Simulation summary

Calculations on the reaction N-H* + Hf(OiPr)4 → N-Hf(OiPr)3* + iPrOH (Hf(OiPr)4 = tetraisopropoxohafnium) at a full inhibitor layer of acetylacetone (enol) (bound by Hacac + NH2* → C5H7O2* + NH3; 3.4 per nm²), less one molecule per cell, on amorphous Si3N4 with 4.3 NH2 and 4.3 NH per nm² (1.16 nm² cell) with ωB97M-V//r2SCAN+rVV10 (remark: not checked against measurements; crowded by its periodic images; from a constrained structure, not a true saddle; its edge-sharing tetrahedra may be unusually reactive; one patch of a glass that a learned potential made; the slab has a lower form) yield a barrier height measured from the adsorbed state of 2.49 eV. With rev-vdW-DF2//r2SCAN+rVV10, we obtain for the reaction O-Hf(C5H5)(NMe2)2* + H2O2 → O-Hf(C5H5)(NMe2)(OOH)* + HNMe2 (co-reactant's ligand exchange; following O-H* + HfCp(NMe2)3 → O-Hf(C5H5)(NMe2)2* + HNMe2; the grafted Hf is bonded to one O of the surface) on α-cristobalite SiO2(101) with 4.9 single silanols per nm² (1.63 nm² cell) (remark: r2SCAN+rVV10 missed its lab check on barriers; a barrierless path may exist) a ΔE‡ (from the adsorbed state) of 0.37 eV, an E_TS − E(separated reactants) of -0.36 eV, a reverse barrier height with respect to the products in their adsorbed state of 0.74 eV and a max(E_j − E_i) over all states i and later states j of the reaction path, including the desorbed state of 0.54 eV. With rev-vdW-DF2//r2SCAN+rVV10, we obtain for the etch step Cl2(g) → Cl (on a further Si) + Cl (on a further Si), with the surface's Si-Si and Si-Si parted (the first reaction of Cl2 near the Si-Si back bond of (*Si)SiCl3; once the site has reacted with 2 HCl) on Si(111), with one H on each top Si atom (1.15 nm² cell) (remark: r2SCAN+rVV10 missed its lab check on barriers; another bond may react more easily) a barrier height measured from the adsorbed state of 0.60 eV, an E_TS − E_separated reactants of 0.35 eV, an energy barrier for the back reaction of 1.16 eV and an overall energy barrier (largest energy rise from any state to any later state) of 0.60 eV. With r2SCAN+rVV10, we obtain for the reaction Ge2H6(g) → GeH3* + GeH3* (dissociative adsorption; the two halves go to facing atoms of two dimer rows) at whichever two nearby dimer atoms give the lowest path (bare Si and bare Si) on clean Si-terminated Ge(001)-(2×1) (lateral cell area of 2.56 nm²) (remark: this method missed its lab check on barriers; a state with two lone dangling bonds may have a lower, spin-polarized form) a ΔE‡ (from the adsorbed state) of 0.58 eV, an E_TS − E(separated reactants) of -0.11 eV, an activation energy for the back reaction of 2.25 eV and an overall activation energy, largest rise from any state to a later one of 0.58 eV. Calculations on the reaction Ru(EtCp)2 → Ru(EtCp)* + EtCp* (Ru(EtCp)2 = bis(ethylcyclopentadienyl)ruthenium) on amorphous HfO2 with 6.7 OH per nm² (1.19 nm² cell) with ωB97M-V//r2SCAN+rVV10 (remark: r2SCAN+rVV10 missed its lab check on barriers; crowded by its periodic images; one patch of a glass that a learned potential made; the saddle may be that of another motion) yield a barrier height measured from the adsorbed state of 3.22 eV.